Calculated properties

an O vacancy in amorphous In-Y oxide (In:Y = 5:1), mean over sites | r2SCAN + transition-state theory (remark: a learned potential made the glass; not checked against measurements) | log10 of the lowest-barrier hop's rate per second (charge +2, the vacancy moves, at 100 °C): 4.4 | log10 of the lowest-barrier hop's rate per second (charge +2, the vacancy moves, at 250 °C): 6.9 | log10 of the lowest-barrier hop's rate per second (charge +2, the vacancy moves, at 400 °C): 8.2
a-InGaZnO (In:Ga:Zn = 1:3:6), O atom (bonded to 3 Zn; to 4 Zn without the defect; 3.97 Å from the defect) at interstitial H (charge +1; as a hydroxyl; nearest metals Zn at 2.4 Å, Zn at 2.4 Å, Zn at 2.5 Å, Ga at 2.6 Å and Zn at 2.6 Å) | LAK on r2SCAN geometries (remark: such values missed their lab check; a learned potential made the glass) | quadrupole coupling C_Q of ¹⁷O: 2.61 MHz
reaction Al(CH<sub>3</sub>CH(CH<sub>2</sub>)CH<sub>3</sub>)2(Cp)* → Al(CH<sub>3</sub>CH(CH<sub>2</sub>)CH<sub>3</sub>)2* + (Cp)* on Al-terminated Ni<sub>2</sub>Al<sub>3</sub>(10-11) | rev-vdW-DF2 (remark: this method puts whole depositions too far uphill; an adsorbate's ring lies on the surface, and has nearly left its metal) | reaction energy (each species adsorbed separately): -0.61 eV
iridium (Fm-3m, cubic), random distribution of Sb on the Ir sublattice, 12.0 defects per 100 lattice sites | PBEsol | typical distance from Sb to the nearest Sb: 3.07 Å | typical distance from Sb to the nearest Ir: 2.67 Å | typical distance from Ir to the nearest Ir: 2.68 Å
Zn diffusion along the Σ5 (001) twist grain boundary in fcc Cu | r2SCAN (remark: this method missed its lab check) | segregation energy from its most stable site in bulk Cu (negative if bound): -0.12 eV
reaction NiCp2* → Ni(Cp)* + (Cp)* on Ni/Si-terminated NiSi(111) precovered with 7.8 Ni per nm², A = 1.54 nm² | r2SCAN+rVV10//rev-vdW-DF2 (remark: the same calculation in rev-vdW-DF2 missed its lab check on clean surfaces' barriers; it binds differently on the clean surface; the clean surface's value is doubtful) | energy of the transition state less that on the clean surface, both relative to the gas: -3.01 eV
reactant complex of the gas-phase protolysis Rh(acac)(cod) + (CH3)2NNH2 → Rh(CH3N(CH3)NH)(cod) + Hacac, singlet; Hacac: acetylacetone (enol), acac: acetylacetonate, cod: 1,5-cyclooctadiene | PW6B95-D3(BJ)//ωB97X-D3(BJ) (remark: not checked against measurements) | enthalpy at 298 K relative to the separated reactants: -17.6 kJ/mol
a-InGaZnO (In:Ga:Zn = 2:3:1), H atom (neighbours Zn at 1.82 Å (which has 3 O), In at 2.05 Å (5 O); nearest O at 2.47 and 2.51 Å) at an O vacancy with one H 2.5 Å away (charge -1; as H on metal; the missing O was bonded to 2 In, 1 Ga and 1 Zn; the metals nearest to the vacant site are In at 1.6 Å, Ga at 1.7 Å, Zn at 2.3 Å, In at 2.6 Å and In at 3.5 Å) | r2SCAN (remark: such values missed their lab check, which had only other elements; a learned potential made the glass; metals trap two of the electrons, and in HSE06 such forms are almost never as stable as charge +1) | quadrupole coupling C_Q of ²H: 0.033 MHz | field-gradient asymmetry η: 0.54
(2×1) Si<sub>0.5</sub>Ge<sub>0.5</sub>(100) with one hydrogen atom chemisorbed on each atom of the surface dimers, etch step (*Ge)(*Si)(*SiH)GeH + H2O(g) → (*Si)(*SiH)GeH(OH) + *GeH (H2O breaking the Ge-Ge back bond), reactive Ge (initial bond lengths to H, Si, Si, Ge of 1.54, 2.40, 2.46, 2.44 Å), scission of the 2.44 Å bond, 1.22 nm² supercell | r2SCAN+rVV10 (remark: not checked against measurements; one random arrangement of the alloy) | adsorption energy before reaction (negative if bound): -0.26 eV | reaction energy (from the separated reactants to the product): 0.83 eV
hafnium(IV) oxide (Pca2<sub>1</sub>, orthorhombic), tantalum on the hafnium site (Ta<sub>Hf</sub>), charge 0, spin 1/2, about C1 symmetry, nucleus: Hf with 7 O at 2.04 to 2.23 Å, 3.5 Å from the atom with the most spin | r2SCAN on HSE06 geometries (remark: the electron may be partly the host's own) | net spin on the atom (in its Voronoi cell): 0.004 electrons
dititanium nitride (P4<sub>2</sub>/mnm, tetragonal), boron interstitial defect (B<sub>i</sub>), ground-state configuration, B adjacent to 6 Ti and 2 N | r2SCAN | shortest B-Ti distance: 2.03 Å | shortest B-N distance: 2.57 Å | distance of B from the nearest ideal Ti site: 1.78 Å
a regular Si-Si bond with added H near the interface of SiO2 on Si0.75Ge0.25(001) strained to Si, 1.6 Å into the Si0.75Ge0.25 from interface 1 | HISS (remark: one site in one model; shallow levels aren't counted; its depth differs with its charge) | stable charge with the Fermi level at the VBM of Si0.75Ge0.25: 1 e | stable charge with the Fermi level at the CBM of Si0.75Ge0.25: -1 e
individual Al adatom at the Au(111) B-step with triangular microfacets | transition-state theory on r2SCAN+rVV10 (remark: this method missed its lab check on barriers; the adatom is metastable, as it's lower once it enters or rearranges the surface) | rate per path of descending the step by a hop (25 °C): 1.3e+08 s⁻¹ | rate per path of descending the step by a hop (100 °C): 1e+09 s⁻¹ | rate per path of descending the step by a hop (250 °C): 1.1e+10 s⁻¹ | rate per path of descending the step by a hop (400 °C): 4.1e+10 s⁻¹
N replacing O, plus added H, near the interface of an amorphous SiO<sub>2</sub> layer on amorphous InGaZnO<sub>4</sub>, at a depth of 1.1 Å in amorphous InGaZnO<sub>4</sub> from interface 2 | HSE06 (remark: one site in one model) | net spin moment (charge state 0): 0.00 μB
gallium zinc oxide (amorphous, 5 Ga per 1 Zn), O atom (neighbours Ga at 1.81 Å (which has 4 O), Zn at 1.96 Å (4 O), Zn at 2.13 Å (6 O)), quenched structure 5, no defects, broadening of 1 eV, energy axis shifted so the ZnO peak matches experiment | r2SCAN with a full core hole (remark: such values missed their lab check; a learned potential made the glass) | onset of the O K-edge absorption (where the cross-section reaches 0.25 Mb): 531.57 eV | centroid of the O K-edge absorption (over 528 to 548 eV): 538.13 eV | peak energy of the O K-edge absorption (1st of 4 peaks): 533.9 eV | peak energy of the O K-edge absorption (2nd of 4 peaks): 536.2 eV | peak energy of the O K-edge absorption (3rd of 4 peaks): 539.8 eV | peak energy of the O K-edge absorption (4th of 4 peaks): 546.1 eV
indium gallium oxide (amorphous, 1 In per 5 Ga), O atom (of a hydroxyl; neighbours Ga at 2.03 Å (which has 3 O), Ga at 2.05 Å (5 O), Ga at 2.18 Å (5 O); H at 0.987 Å; 0.99 Å from the defect) at interstitial H (charge -1; as a hydroxyl; nearest metals Ga at 2.5 Å, Ga at 2.5 Å, Ga at 2.6 Å, Ga at 2.6 Å and Ga at 3.0 Å) | r2SCAN ΔSCF (remark: a learned potential made the glass; metals trap two of the electrons, and in HSE06 such forms are almost never as stable as charge +1; without the cell's charged background, about 0.2 eV higher per unit of positive charge) | core-level O 1s binding-energy shift (relative to its element's mean in the defect-free film): 1.35 eV
gaseous Co(C2H4)2, name: bis(ethylene)cobalt | binary-encounter-Bethe (BEB) theory on G0W0 levels//ωB97X-D3(BJ) (remark: not checked against measurements; spin-contaminated) | total electron-impact ionization cross section at 50 eV: 15.2 Å² | total electron-impact ionization cross section at 70 eV: 16.3 Å² | total electron-impact ionization cross section at 100 eV: 16.2 Å² | total electron-impact ionization cross section at 200 eV: 13.6 Å² | total electron-impact ionization cross section at 500 eV: 8.50 Å² | total electron-impact ionization cross section at 1000 eV: 5.31 Å²
a-InGaZnO (In:Ga:Zn = 3:2:1), In atom (bonded to 6 O at 2.07 to 2.32 Å), quenched structure 6, no defects | HSE06 on r2SCAN geometries (remark: such values missed their lab check, which had only other elements; a learned potential made the glass) | quadrupole coupling C_Q of ¹¹⁵In: -267 MHz
thermal ALD of NiAl on Al-terminated NiAl(100) from Ni(iPr-dad)2, then Al(CH3)3, then H2, doses: 10 Pa for 2 s then 100 Pa for 10 s then 100 Pa for 10 s, with 5 s purges, iPr-dad: 1,4-diisopropyl-1,4-diazabutadiene | a mean-field microkinetic model on r2SCAN+rVV10//rev-vdW-DF2 (worse than guessing on published processes) (remark: this model missed its lab check; the model has no sink for the precursor's carbon, so any that stays limits growth; the cycles deposit an excess of the co-reactant's metal, with solid AlN favoured; the co-reactant alone keeps depositing its own metal) | net Al growth per cycle (400 °C): 65 atoms/nm² | net Ni growth per cycle (400 °C): 0.00 atoms/nm²
Te_S–V_S complex with both defects in the same S plane of free-standing monolayer 2H-WS<sub>2</sub> | r2SCAN+rVV10 (remark: not checked against measurements) | binding energy (positive if they attract) (between neutral defects): 0.06 eV
VSi2 (P6222), free-standing 1.07 nm thick (10-11) film, 23 atomic layers, both faces Si-terminated and cut 0.60 Å above the next Si layer | PBEsol on rescaled r2SCAN geometries (remark: this method missed its lab check on elements' work functions) | work function: 5.06 eV
POF<sub>3</sub>* → PF<sub>2</sub>O* + F* on Rh(100) | RPBE//rev-vdW-DF2 (remark: the reactant is unbound in this method, so this means little) | activation barrier from the adsorbed reactant: 0.24 eV
indium zinc oxide (amorphous, 5 In per 1 Zn), O atom (bonded to 3 In and 1 Zn at 2.08 to 2.32 Å), quenched structure 7, no defects | r2SCAN (remark: such values missed their lab check; a learned potential made the glass) | quadrupole coupling C_Q of ¹⁷O: 1.82 MHz | field-gradient asymmetry η: 0.85
diamond cubic elemental silicon (Fd-3m, cubic), bismuth-carbon pair (Bi<sub>Si</sub>–C<sub>Si</sub>), most stable configuration of each charge state | DD-r2SCAN | relaxation volume (charge 0): -5.9 Å³ | slope of the formation energy with tensile biaxial strain in the (001) plane (charge 0): 46 meV/% | slope of the formation energy with tensile strain under uniaxial stress along [110] (charge 0, minimum over orientations): -21 meV/% | slope of the formation energy with tensile strain under uniaxial stress along [110] (charge 0, maximum over orientations): 64 meV/%
organosilicate glass (SiCOH) with CH3/Si = 1 (Si<sub>22</sub>C<sub>22</sub>O<sub>33</sub>H<sub>66</sub> model), reaction Si-O + CH3OH → Si-OCH3 + H-O of one molecule with one Si-O bond, attack on Si bonded to 3 O and 1 C, cleaving one 1.64 Å bond to O that bridges 2 Si at 127°, site chosen for low TS energy | PBE0-D3(BJ) on r2SCAN+rVV10 geometries (remark: the same calculation in r2SCAN+rVV10 missed its lab check on reaction energies; the glass is a bond-switching model) | reaction energy (from the free gas and the empty glass, negative if favourable): -0.20 eV
zinc-blende indium monophosphide, K<sub>i</sub> diffusion, path: the lowest for long-range travel, charge +1 | r2SCAN (remark: this method missed its lab check) | lowest principal value of the saddle's elastic dipole less the ground state's orientation average (positive if it expands the crystal): -6.7 eV | middle principal value of the saddle's elastic dipole less the ground state's orientation average (positive if it expands the crystal): 7.4 eV | highest principal value of the saddle's elastic dipole less the ground state's orientation average (positive if it expands the crystal): 7.4 eV
alpha-quartz SiO2 (P3221), Hf on Si's site next to Sn on Si's site, charge -1, spin 1/2, about C1 symmetry, nucleus: O with 1 Si at 1.59 Å and 1 Sn at 2.06 Å, 2.06 Å from the atom with the most spin | DD-PBE0 on HSE06 geometries (remark: a lower, rearranged state exists) | isotropic ¹⁷O hyperfine coupling a: -103 MHz | axial ¹⁷O hyperfine coupling b (A∥ = a + 2b): -29.2 MHz | quadrupole coupling eQVzz/h of ¹⁷O: 4.09 MHz | net spin on the atom (in its Voronoi cell): 0.171 electrons
dissociation of adsorbed SiH<sub>3</sub>CH<sub>3</sub> into adsorbed CH<sub>3</sub> and SiH<sub>3</sub> on the Si-terminated (112) surface of tetragonal MoSi<sub>2</sub> carrying 16.9 Si adatoms per nm², A = 1.24 nm² | RPBE//rev-vdW-DF2 (remark: the surface itself rearranges; the layer rearranges into a lower form than its reference; the layer has a lower arrangement that the search missed; counts from the reactant's rearranged layer; the top may be too high, as its layer is in a higher form than the reactant's; the reactant is unbound in this method, so this means little) | activation barrier from the adsorbed reactant: 1.53 eV
amorphous Si<sub>3</sub>N<sub>4</sub> at surface coverages of 4.3 nm⁻² for NH<sub>2</sub> and 4.3 nm⁻² for NH, band of the scissor of NH2 bonded to Si (3 modes per cell) at the reacting site before the step N-H* + Hf(NMe2)4 → N-Hf(NMe2)3* + HNMe2, simulation cell of 1.2 nm² | PBEsol (remark: such values missed their lab check in r2SCAN+rVV10; one small patch, and a learned potential made the glass) | harmonic wavenumber (intensity-weighted mean): 1472 cm-1
amorphous In-Ga-Zn oxide (In:Ga:Zn = 1:2:1), Zn atom (neighbours O at 1.85, 1.90 and 2.00 Å; nearest metal Zn at 2.82 Å; 2.08 Å from the defect) at an O vacancy (charge +2; the missing O was bonded to 2 Ga and 1 Zn; nearest metals Zn at 2.1 Å, Ga at 2.3 Å, Ga at 2.9 Å, Ga at 3.0 Å and Zn at 3.7 Å) | HSE06 ΔSCF on r2SCAN geometries (remark: not checked against measurements; a learned potential made the glass; without the cell's charged background, about 0.2 eV higher per unit of positive charge) | core-level Zn 2p binding-energy shift (relative to its element's mean in the defect-free film): 0.88 eV
trimolybdenum silicide (Pm-3n, cubic), chromium diffusion by exchange with a vacancy, on the Mo sublattice, in a pair with one Mo vacancy | r2SCAN (remark: this method missed its lab check) | activation energy of diffusion at a fixed vacancy concentration: 2.65 eV
diamond (carbon), germanium-carbon pair (Ge<sub>C</sub>–C<sub>i</sub>), +1 charge state, slightly distorted from Cs to C1 symmetry | HSE06 at r2SCAN's lattice | bond length C-C (the shortest at the defect): 1.297 Å